Formula, System, Method, Remark, Energy of the transition state with respect to the separated reactants [eV]
amorphous SiO2 with 4.1 OH per nm², "reaction O-H* + SiMe2Cl2 → O-SiMe2Cl* + HCl (SiMe2Cl2 = dichlorodimethylsilane), 1.45 nm² cell", HSE06-D3(BJ)//r²SCAN+rVV10, r2SCAN+rVV10 missed its lab check on barriers; one patch of a glass that a learned potential made; the reference surface relaxed to a lower form; the slab has a lower form, 0.22